Calculated properties

La₃ZnN₃ in P4/mmm, No. 123 by HSE06 => calculated E_gap 0.0 eV
ordered Cs₀.₅Rb₀.₅GaBr₄ in R3̄, No. 148 by r²SCAN+rVV10 shifted to the HSE06 gap => photon energy hν at the 1 per micron onset of direct absorption 4.97 eV, calculated offset of the absorption onset above the band gap 0.04 eV, photon energy hν at the 10 per micron onset of direct absorption 5.41 eV, direct optical absorption coefficient α at λ = 589 nm 0.00 per μm, photovoltaic efficiency limit of a 0.5 μm film from direct optical transitions 0.0 %
Zn₄MnSe₄S in Imm2, No. 44 by r2SCAN => elastic tensor component C44 36.8 GPa, elastic tensor component C55 37.2 GPa, elastic tensor component C66 16.5 GPa
TlCuSbSe3 in P21/m by r²SCAN+rVV10 => interband contribution to ε2 at 3 eV 16, interband contribution to ε2 at 5 eV 7.8
ordered Mg₀.₅Zn₀.₅Au₂Al in R3̄m, No. 166 by r2SCAN => bare Drude plasma energy 8.07 eV, lowest principal unscreened plasma frequency 8.01 eV, energy of the lowest-lying plasmon 12.10 eV, plasmonic figure of merit −ε′/ε″ at 633 nm 0.87, solar absorptance of an opaque sample 19 %, visible light transmission (VLT) through a 10 nm film 15 %
NbS2Br2 in C2/m by r²SCAN+rVV10 shifted to the HSE06 gap => refractive index at 589 nm nearly normal to the ab plane 2.45, refractive index at 589 nm in a direction 10° from the a axis 2.65, index of refraction along b at a wavelength of 589 nm 2.77
Ag₂NiGaF₈ in P2/m, No. 10 by r²SCAN+U shifted to the HSE06 gap => index of refraction along b at a wavelength of 589 nm 1.29, refractive index at 589 nm in a direction 39° from the a axis 1.54, 589 nm refractive index for polarization 43° off the c-axis 2.17
Sc2Mg3Pd4 in P-3m1 by r2SCAN => intraband plasma frequency 4.91 eV, r.m.s. Fermi speed 5.48 ×10⁵ m/s, ρ0λ product 11.8 ×10⁻¹⁶ Ω m², min. plasma freq. 4.76 eV, ħω_p (max) 4.98 eV, best-axis ρλ 11.3 ×10⁻¹⁶ Ω m²